First-principles data

According to rVV10, orthorhombic Rb2PdS2 in Immm, #71 has a calculated smallest direct gap of 1.565 eV.